| Formula | Symmetry | Functional | Remark | Result |
|---|---|---|---|---|
| CaCrO4(101) (I4_1/amd) with a MgWO4(110) (P2/c) overlayer | - | r²SCAN+rVV10 | - | work of separation 1.17 J/m²; shortest distance across 2.04 Å; interface dipole 0.779 eV |
| monoclinic Zn3TeSe2 | Cc | r2SCAN | - | shear modulus 28 GPa; Young's modulus 73 GPa |
| P42/mnm MgSb2O6(001) on I4/mmm CsAuCl3(001) | - | r²SCAN+rVV10 with HSE06 band edges | - | valence offset (film less substrate) -2.57 eV; conduction offset (film less substrate) -0.135 eV |
| bilayer with WSe2 on top of MoxW1−xS2 (x = 0.75) | - | r²SCAN+rVV10 with HSE06 band edges | - | electron barrier from the lower sheet into the upper 0.561 eV |
| 4H-SiC channel with an amorphous Nb0.6Ge0.4O2.3 dielectric | - | r²SCAN with hybrid band edges | a learned potential made the glass | hole barrier 2.75 eV |
| AlInP2(100) (P-4m2) [zincblende (110)] with a Ga2AsP(100) (P-4m2) [zincblende (110)] overlayer | - | r²SCAN+rVV10 | - | work of separation 2.10 J/m²; shortest distance across 2.36 Å; interface dipole -0.000491 eV |
| Ge(100) (Fd-3m) with a HoNiSb(100) (F-43m) overlayer | - | r²SCAN+rVV10 | - | work of separation 1.79 J/m²; shortest distance across 2.23 Å; interface dipole -0.714 eV |
| monoclinic Zr2CuGa3 | Cm | r2SCAN | - | magnetic moment 0.00 μB/atom |
| CdGeAs2(110) (I-42d) with an InP(110) (F-43m) overlayer | - | r²SCAN+rVV10 | - | work of separation 1.50 J/m²; shortest distance across 2.36 Å; interface dipole 0.000422 eV |
| SrH2(011) (Pnma) with an Au(100) (Fm-3m) overlayer, lattice match 3 | - | r²SCAN+rVV10 | this method failed a lab check: work of separation | work of separation 1.56 J/m² |
| La2O2Te(102) (I4/mmm) with a Mo2N(100) (I4_1/amd) overlayer | - | r²SCAN+rVV10 | this method failed a lab check: work of separation | work of separation 1.14 J/m² |
| Ba2ZnAs2(010) (Ibam) with a PtSn(10-11) (P6_3/mmc) overlayer | - | r²SCAN+rVV10 | this method failed a lab check: work of separation | work of separation 1.43 J/m² |
| NbSi2/In2AsP(110) | - | r2SCAN | - | interface energy 1.43 J/m² |
| bilayer YI3 | - | r²SCAN+rVV10 | - | work of separation 0.173 J/m²; shear stiffness 8.90 GPa/nm; gap between the layers' outermost nuclei 3.45 Å |
| InP(110) (F-43m) with a LiOH(001) (P4/nmm) overlayer | - | r²SCAN+rVV10 | - | work of separation 0.217 J/m²; shortest distance across 2.41 Å; interface dipole -0.632 eV |
| BaH2(100) (Pnma)/WSe2(0001) (P6_3/mmc) interface | - | r²SCAN+rVV10 with HSE06 band edges | - | valence offset (film less substrate) -0.582 eV; conduction offset (film less substrate) 1.89 eV |